{"formula": "IrPt2Al2", "sg": "P-3m1", "case": "at 10 GPa", "xc": "sX-LDA", "average volume per atom [Å3/atom]": 14}
{"formula": "tetragonal Au3PtGa4", "sg": "P4/mmm", "xc": "PET-OMat-S (machine-learned potential)", "heat of formation [eV atom⁻¹]": -0.2}